DFT results

Compound & Space group & Method & Result \\
\hline
HfPdZn11 & C2/m & DFT-r2SCAN & worst-axis resistivity scaling figure of merit ρ0 × λ 18.5 ×10⁻¹⁶ Ω m² \\
PdInSn & #69 & DFT-r2SCAN & worst-axis resistivity scaling figure of merit ρ0 × λ 14.2 ×10⁻¹⁶ Ω m² \\
CaPt₂Al₂ & #139 & DFT-r2SCAN & worst-axis resistivity scaling figure of merit ρ0 × λ 20.5 ×10⁻¹⁶ Ω m² \\
Ag₂MnBr₆ & #58 & r²SCAN+U+rVV10 & worst-axis resistivity scaling figure of merit ρ0 × λ 87.3 ×10⁻¹⁶ Ω m²; current spin polarization 91 % \\
CoPdSn₄ & #123 & DFT-r2SCAN & worst-axis resistivity scaling figure of merit ρ0 × λ 18.6 ×10⁻¹⁶ Ω m² \\
CuGa₂Te₄ & #111 & r²SCAN+rVV10 & worst-axis resistivity scaling figure of merit ρ0 × λ 38.1 ×10⁻¹⁶ Ω m² \\
MgRh₂Ge₂ & #139 & DFT-r2SCAN & worst-axis resistivity scaling figure of merit ρ0 × λ 17.7 ×10⁻¹⁶ Ω m² \\
HfPdAs2 & P4/nmm & DFT-r2SCAN & worst-axis resistivity scaling figure of merit ρ0 × λ 24.0 ×10⁻¹⁶ Ω m² \\
Ni₂AuAl & #123 & DFT-r2SCAN & worst-axis resistivity scaling figure of merit ρ0 × λ 9.85 ×10⁻¹⁶ Ω m² \\
NiAl₆Ge₂ & #189 & DFT-r2SCAN & worst-axis resistivity scaling figure of merit ρ0 × λ 14.8 ×10⁻¹⁶ Ω m² \\
ZnInSnSe4 & Imma & r²SCAN+rVV10 & worst-axis resistivity scaling figure of merit ρ0 × λ 44.5 ×10⁻¹⁶ Ω m² \\
Fe3CoNi6 & P21/m & DFT-r2SCAN & worst-axis resistivity scaling figure of merit ρ0 × λ 13.0 ×10⁻¹⁶ Ω m²; current spin polarization 91 % \\
HfPt6Zn & P4/mmm & DFT-r2SCAN & worst-axis resistivity scaling figure of merit ρ0 × λ 12.7 ×10⁻¹⁶ Ω m² \\
ordered Zr₃In₀.₅Ga₀.₅ & #123 & DFT-r2SCAN & worst-axis resistivity scaling figure of merit ρ0 × λ 17.6 ×10⁻¹⁶ Ω m² \\
TaNb₁₄Sb & #123 & DFT-r2SCAN & worst-axis resistivity scaling figure of merit ρ0 × λ 8.11 ×10⁻¹⁶ Ω m² \\
Pd4AuBi2 & C2/m & DFT-r2SCAN & worst-axis resistivity scaling figure of merit ρ0 × λ 22.8 ×10⁻¹⁶ Ω m² \\
Y₃AgAl₂ & #123 & DFT-r2SCAN & worst-axis resistivity scaling figure of merit ρ0 × λ 23.0 ×10⁻¹⁶ Ω m² \\
Cu₁₁Al₉ & #10 & DFT-r2SCAN & worst-axis resistivity scaling figure of merit ρ0 × λ 18.4 ×10⁻¹⁶ Ω m² \\
AgSn₂Bi & #166 & r²SCAN+rVV10 & worst-axis resistivity scaling figure of merit ρ0 × λ 9.78 ×10⁻¹⁶ Ω m² \\
TbIrGe2 & Immm & DFT-r2SCAN & worst-axis resistivity scaling figure of merit ρ0 × λ 53.1 ×10⁻¹⁶ Ω m² \\
Mg2Ag9In & P4/mmm & DFT-r2SCAN & worst-axis resistivity scaling figure of merit ρ0 × λ 13.3 ×10⁻¹⁶ Ω m² \\
Hf6ON & P-31c & DFT-r2SCAN & worst-axis resistivity scaling figure of merit ρ0 × λ 32.4 ×10⁻¹⁶ Ω m² \\
Ti₃Si₂ & #127 & DFT-r2SCAN & worst-axis resistivity scaling figure of merit ρ0 × λ 18.0 ×10⁻¹⁶ Ω m² \\
Y2Au6In & P-3m1 & DFT-r2SCAN & worst-axis resistivity scaling figure of merit ρ0 × λ 19.0 ×10⁻¹⁶ Ω m² \\
Fe₂NiPdN & #123 & DFT-r2SCAN & worst-axis resistivity scaling figure of merit ρ0 × λ 16.5 ×10⁻¹⁶ Ω m²; current spin polarization -24 % \\
ZrNiRh₂ & #123 & DFT-r2SCAN & worst-axis resistivity scaling figure of merit ρ0 × λ 11.5 ×10⁻¹⁶ Ω m²; current spin polarization -19 % \\
CaPdZn & #62 & DFT-r2SCAN & worst-axis resistivity scaling figure of merit ρ0 × λ 18.4 ×10⁻¹⁶ Ω m² \\
Ba₄SbP₂ & #122 & r²SCAN+rVV10 & worst-axis resistivity scaling figure of merit ρ0 × λ 49.8 ×10⁻¹⁶ Ω m²; current spin polarization -6 % \\
La₃Mg & #139 & DFT-r2SCAN & worst-axis resistivity scaling figure of merit ρ0 × λ 15.0 ×10⁻¹⁶ Ω m² \\
Zr₂BeAs & #11 & DFT-r2SCAN & worst-axis resistivity scaling figure of merit ρ0 × λ 30.7 ×10⁻¹⁶ Ω m² \\
Sc8PTe4S3 & R-3m & DFT-r2SCAN & worst-axis resistivity scaling figure of merit ρ0 × λ 77.2 ×10⁻¹⁶ Ω m² \\
La₄YSn₃ & #140 & DFT-r2SCAN & worst-axis resistivity scaling figure of merit ρ0 × λ 41.2 ×10⁻¹⁶ Ω m²; current spin polarization 10 % \\